| formula | symmetry | case | functional | result |
|---|---|---|---|---|
| rock-salt VN | Fm-3m | - | LDA | mean density of states in a window of roughly ±0.2 eV centred on EF 0.771 states/eV per atom; ⟨vF⟩ 4.687 10⁵ m/s |
| tetragonal P₂Pt₅Y₂ | P4/mmm, No. 123 | on the lattice of Y2Rh5P2 | LDA | mean density of states in a window of roughly ±0.2 eV centred on EF 0.332 states/eV per atom |